DFT results

The intrinsic stacking fault on (111) in ZnS (F-43m) (under 2% compressive biaxial strain in the plane, repeated every 44 Å) was studied in r²SCAN (remark: not checked against measurements), where its computed bandgap of the fault-free crystal equals 2.741 eV.
The I3 (T2) stacking fault on (0001) in ZnO (P6_3mc, No. 186) (repeat distance 52 Å) was studied in HSE06 on r²SCAN geometries, where its computed bandgap of the fault-free crystal equals 2.544 eV.
The inclusion of four hexagonally stacked layers on (111) in ZnTe (F-43m) (both faces together, repeated every 57 Å) was studied in HSE06 on r²SCAN geometries (remark: not checked against measurements), where its computed bandgap of the fault-free crystal equals 2.238 eV.
Within TASK on r²SCAN geometries, the single Shockley stacking fault (4,2) on (0001) in SiC (P6_3mc, No. 186) (6H polytype, Zhdanov notation read towards the Si face, 3% tensile strain normal to the plane, work against the constant normal stress included, fault spacing 47 Å) (remark: not checked against measurements) is found to have a computed bandgap of the fault-free crystal of 2.585 eV.